Within BEEF-vdW, a Ge atom occupying a Co lattice site in HfCo$_{2}$Si$_{2}$ (space group I4/mmm) (1 in 10) is found to have a D(E) averaged from about 0.4 eV below to about 0.4 eV above E$_{F}$ of 0.580 states/eV per atom.
The (110) surface plane of CmO$_{2}$ (space group Fm$\bar{3}$m) (9.5 Å film) was studied in DFT-HSE06, where its magnetic moment per atom equals 2.0 μB/atom.
Within HSEsol, the (11$\bar{2}$0) surface plane of GdNaSe$_{2}$ (space group R$\bar{3}$m) (8.3 Å film) is found to have a magnetic moment per atom of 1.8 μB/atom.
Within PET-MAD-S 1.6 (machine-learned potential), the (100) surface plane of HgNaRb$_{2}$F$_{6}$ (space group I4/m) (12.3 Å film) is found to have a surface energy per unit area of 0.4 J/m2.